According to DFT (r2SCAN), Ca3Zn4Ga4 [Immm] has an elastic modulus c11 of 49.6 GPa, an elastic modulus c12 of 35.7 GPa, an elastic modulus c13 of 51.4 GPa, an elastic modulus c22 of 126 GPa, an elastic modulus c23 of 31.3 GPa and an elastic modulus c33 of 115 GPa.

According to DFT (r2SCAN), Ba₃PbS₄O₁₆ [No. 6] has an elastic modulus c44 of 20.8 GPa, an elastic modulus c55 of 27.6 GPa, an elastic modulus c66 of 10.3 GPa, an elastic modulus c15 of 2.3 GPa, an elastic modulus c25 of 3.3 GPa and an elastic modulus c35 of -0.4 GPa.

At the r²SCAN+rVV10 level, Ba2In5As5 [Pnma] shows an elastic modulus c11 of 75.8 GPa, an elastic modulus c12 of 32.0 GPa, an elastic modulus c13 of 23.0 GPa, an elastic modulus c22 of 94.4 GPa, an elastic modulus c23 of 26.5 GPa and an elastic modulus c33 of 93.2 GPa.

At the r²SCAN+rVV10 level, RhLa₆P₂S₃ [No. 12] shows an elastic modulus c44 of 61.5 GPa, an elastic modulus c55 of 36.7 GPa, an elastic modulus c66 of 33.7 GPa, an elastic modulus c15 of 16.5 GPa, an elastic modulus c25 of -7.0 GPa and an elastic modulus c35 of -2.8 GPa.

According to DFT (r2SCAN), NbTaSe₃ [No. 11] has an elastic modulus c44 of 60.1 GPa, an elastic modulus c55 of 49.5 GPa, an elastic modulus c66 of 37.7 GPa, an elastic modulus c15 of 19.0 GPa, an elastic modulus c25 of 8.9 GPa and an elastic modulus c35 of 21.7 GPa.

According to DFT (r2SCAN), W₃Sc₂O₁₂ [No. 13] has an elastic modulus c46 of 9.3 GPa.

According to DFT (r2SCAN), Y2FeIr4B4 [Fmmm] has an elastic modulus c11 of 479 GPa, an elastic modulus c12 of 100 GPa, an elastic modulus c13 of 119 GPa, an elastic modulus c22 of 319 GPa, an elastic modulus c23 of 153 GPa and an elastic modulus c33 of 448 GPa.

According to DFT (r2SCAN), Zr2NbSn [P4/mmm] has an elastic modulus c11 of 160 GPa, an elastic modulus c12 of 113 GPa, an elastic modulus c13 of 85.9 GPa, an elastic modulus c33 of 185 GPa, an elastic modulus c44 of 62.5 GPa and an elastic modulus c66 of 58.1 GPa.

At the DFT (r2SCAN) level, BiMgMnO6 [P-1] shows an elastic modulus c44 of 68.5 GPa, an elastic modulus c55 of 66.4 GPa, an elastic modulus c66 of 79.7 GPa, an elastic modulus c14 of 7.4 GPa, an elastic modulus c15 of -4.9 GPa and an elastic modulus c16 of -7.8 GPa.

At the DFT (r2SCAN) level, ordered Pt₃In₀.₅Ga₀.₅ [No. 123] shows an elastic modulus c11 of 294 GPa, an elastic modulus c12 of 199 GPa, an elastic modulus c13 of 192 GPa, an elastic modulus c33 of 302 GPa, an elastic modulus c44 of 87.8 GPa and an elastic modulus c66 of 88.9 GPa.

According to DFT (r2SCAN), NbEu₃O₆ [No. 14] has an elastic modulus c46 of 7.6 GPa.

At the r²SCAN+U level, beta-Ni₂P₂O₇ shows an elastic modulus c44 of 112 GPa, an elastic modulus c55 of 75.4 GPa, an elastic modulus c66 of 38.4 GPa, an elastic modulus c15 of 16.2 GPa, an elastic modulus c25 of 22.9 GPa and an elastic modulus c35 of 15.0 GPa.

According to r²SCAN+rVV10, SnS₂O₆F₂ [No. 14] has an elastic modulus c46 of 2.4 GPa.

According to DFT (r2SCAN), Ag₆PF₁₂ [No. 148] (remark: elastically unstable) has an elastic modulus c15 of 1.4 GPa.

At the DFT (r2SCAN) level, IrLa₂O₆ [No. 14] shows an elastic modulus c46 of 5.0 GPa.

According to r²SCAN+rVV10, Bi₂Mg₂La [No. 164] has an elastic modulus c11 of 71.4 GPa, an elastic modulus c12 of 30.0 GPa, an elastic modulus c13 of 38.7 GPa, an elastic modulus c33 of 70.3 GPa, an elastic modulus c44 of 30.0 GPa and an elastic modulus c14 of 9.5 GPa.

At the r²SCAN+rVV10 level, C₆H₂N₂S₂ [No. 2] shows an elastic modulus c44 of 5.8 GPa, an elastic modulus c55 of 13.2 GPa, an elastic modulus c66 of 10.5 GPa, an elastic modulus c14 of -1.7 GPa, an elastic modulus c15 of 7.9 GPa and an elastic modulus c16 of -1.6 GPa.

According to DFT (r2SCAN), V₅Se₄ [No. 12] has an elastic modulus c44 of 43.7 GPa, an elastic modulus c55 of 25.3 GPa, an elastic modulus c66 of 40.9 GPa, an elastic modulus c15 of -4.1 GPa, an elastic modulus c25 of 1.3 GPa and an elastic modulus c35 of 16.3 GPa.

According to r²SCAN+rVV10, La₃NTeSe [No. 11] has an elastic modulus c44 of 23.5 GPa, an elastic modulus c55 of 17.2 GPa, an elastic modulus c66 of 54.0 GPa, an elastic modulus c15 of -1.4 GPa, an elastic modulus c25 of -3.1 GPa and an elastic modulus c35 of -0.8 GPa.

According to DFT (r2SCAN), CaCuO₅As [No. 19] has an elastic modulus c11 of 212 GPa, an elastic modulus c12 of 50.0 GPa, an elastic modulus c13 of 37.9 GPa, an elastic modulus c22 of 85.7 GPa, an elastic modulus c23 of 25.5 GPa and an elastic modulus c33 of 95.0 GPa.

At the DFT (r2SCAN) level, In₅CoGd [No. 123] shows an elastic modulus c11 of 131 GPa, an elastic modulus c12 of 36.9 GPa, an elastic modulus c13 of 44.8 GPa, an elastic modulus c33 of 132 GPa, an elastic modulus c44 of 35.3 GPa and an elastic modulus c66 of 46.1 GPa.

According to DFT (r2SCAN), Sn₂Mg₂Ba [No. 129] has an elastic modulus c11 of 75.7 GPa, an elastic modulus c12 of 19.8 GPa, an elastic modulus c13 of 25.3 GPa, an elastic modulus c33 of 75.7 GPa, an elastic modulus c44 of 31.2 GPa and an elastic modulus c66 of 21.9 GPa.

At the DFT (r2SCAN) level, scheelite VScO₄ shows an elastic modulus c16 of 34.0 GPa.

At the DFT (r2SCAN) level, CsK₂YbP₂O₈ [No. 164] shows an elastic modulus c11 of 148 GPa, an elastic modulus c12 of 41.0 GPa, an elastic modulus c13 of 43.8 GPa, an elastic modulus c33 of 61.9 GPa, an elastic modulus c44 of 34.5 GPa and an elastic modulus c14 of -11.4 GPa.

According to DFT (r2SCAN), TaLaSr₂N₄ [No. 31] has an elastic modulus c44 of 46.0 GPa, an elastic modulus c55 of 42.3 GPa and an elastic modulus c66 of 1.4 GPa.

According to DFT (r2SCAN), MnMgCa₂Se₄ [No. 10] has an elastic modulus c11 of 108 GPa, an elastic modulus c12 of 35.9 GPa, an elastic modulus c13 of 35.6 GPa, an elastic modulus c22 of 106 GPa, an elastic modulus c23 of 37.6 GPa and an elastic modulus c33 of 106 GPa.

According to DFT (r2SCAN), Mg₂OSe [No. 59] has an elastic modulus c11 of 144 GPa, an elastic modulus c12 of 68.5 GPa, an elastic modulus c13 of 47.0 GPa, an elastic modulus c22 of 198 GPa, an elastic modulus c23 of 53.6 GPa and an elastic modulus c33 of 146 GPa.

According to DFT (r2SCAN), low-temperature Al₁₁Mn₄ has an elastic modulus c11 of 210 GPa, an elastic modulus c12 of 18.5 GPa, an elastic modulus c13 of 46.1 GPa, an elastic modulus c22 of 225 GPa, an elastic modulus c23 of 38.7 GPa and an elastic modulus c33 of 194 GPa.

At the DFT (r2SCAN) level, ordered Ba₀.₈Sr₀.₂SnO₃ [No. 123] shows an elastic modulus c11 of 298 GPa, an elastic modulus c12 of 92.0 GPa, an elastic modulus c13 of 90.8 GPa, an elastic modulus c33 of 298 GPa, an elastic modulus c44 of 101 GPa and an elastic modulus c66 of 102 GPa.

According to DFT (r2SCAN), Ni₃Nb₂Si [No. 166] has an elastic modulus c11 of 388 GPa, an elastic modulus c12 of 132 GPa, an elastic modulus c13 of 143 GPa, an elastic modulus c33 of 404 GPa, an elastic modulus c44 of 117 GPa and an elastic modulus c14 of -4.3 GPa.

At the DFT (r2SCAN) level, TiTaPd4 [P4/mmm] shows an elastic modulus c11 of 246 GPa, an elastic modulus c12 of 206 GPa, an elastic modulus c13 of 148 GPa, an elastic modulus c33 of 311 GPa, an elastic modulus c44 of 78.7 GPa and an elastic modulus c66 of 123 GPa.

At the DFT (r2SCAN) level, SiC₂N₄ [No. 224] (remark: elastically unstable) shows an elastic modulus c11 of 109 GPa, an elastic modulus c12 of 111 GPa and an elastic modulus c44 of -3.1 GPa.